{"compound": "molecular O2 at an interstitial site in a-In-Ga-O (In:Ga atomic ratio 2:1)", "system": "void-adjacent site where it sits as triplet O2 in charge state 0, neither O bonded to a metal", "method": "HISS", "remark": "a learned potential made the glass; not checked against measurements, and a related check on crystals missed; one site in one model", "effective correlation energy U [eV]": 0.88}
{"compound": "O_i in amorphous InGaZnO4 with a low mass density of 4.75 g/cm³", "system": "at a site where it rests at charge 0 as a peroxide ion, with O bonded to Ga at 1.86 Å, and O bonded to Zn at 1.97 Å, In at 2.14 Å", "method": "HSE06 (relaxed in HSE06)", "remark": "a learned potential made the glass; not checked against measurements, and a related check on crystals missed; one site in one model", "effective correlation energy U [eV]": -0.71}
{"compound": "Si dangling bond (three C back bonds) near the interface of SiO2 with the polar faces of 4H-SiC", "system": "0.8 Å deep in 4H-SiC, interface 1, Si-face (0001) 4H-SiC/SiO2", "method": "HISS", "remark": "one site in one model; the same calculation in HSE06 failed its lab check", "effective correlation energy U_eff at charge state 0 [eV]": 1.55}
{"compound": "Ga vacancy near the interface of Al2O3 on GaN(0001)", "system": "d = 3.4 Å from interface 1 into GaN, (0001) Ga-face of GaN abutting Al2O3, NN: 4 N", "method": "r2SCAN meta-GGA", "remark": "one site in one model; the defect moves or rebonds away from this site; includes a wider rearrangement of the stack; the same calculation in HSE06 missed its lab check", "effective correlation energy U_eff at charge state 0 [eV]": 0.73}